Simulation summary

Crystal	Case	Functional	Remark	Result
a-SiO2 (4.1 OH/nm²)	HfCl4 adsorbed on a full inhibitor layer of tris(dimethylamino)(methyl)silane (bound by SiMe(NMe2)3 + H* → SiC5H15N2* + C2H7N; 1.4 per nm²), 1.45 nm² of surface per supercell	rev-vdW-DF2//r²SCAN+rVV10	not checked against measurements; one patch of a glass that a learned potential made; the slab has a lower form	molecular adsorption energy (negative if bound) -0.62 eV
low-density a-InGaZnO4 (ρ = 5.53 g/cm³)	O atom (neighbours Zn at 1.86 Å (which has 3 O), In at 2.03 Å (4 O), In at 2.19 Å (6 O); 2.82 Å from the defect) at an O vacancy (charge +2; the missing O was bonded to 2 In and 1 Ga; nearest metals In at 2.4 Å, In at 2.5 Å, Ga at 2.9 Å, Ga at 3.0 Å and Zn at 3.1 Å), spectrum broadened by 1 eV, photon energies calibrated using the experimental ZnO peak	LAK with a full core hole on r²SCAN geometries	such values missed their lab check; a learned potential made the glass	oxygen K-edge photoabsorption onset (defined by σ reaching 0.25 Mb) 530.29 eV; O K-edge XAS centroid (528–548 eV) 538.20 eV; O K-edge XAS peak position (1st of 3 peaks) 530.7 eV; absorption peak position E_peak at the O K edge (peak 2 of 3) 534.5 eV; O K-edge absorption peak energy (3rd of 3 peaks) 544.1 eV
pristine ruthenium (0001) substrate	C atom (in CHO2; bonded to 2 O, and to Ru of the surface) of reacted HCOOH (split into CHO2 (on Ru) and H (on Ru)), adsorbed at an areal density of 0.99/nm²	PBEsol ΔSCF on r²SCAN+rVV10 geometries	not checked against measurements; other products may be lower	C 1s core-level shift relative to C bonded to H and 2 O in gas-phase HCOOH, with the work function of the adsorbate-free surface added -3.67 eV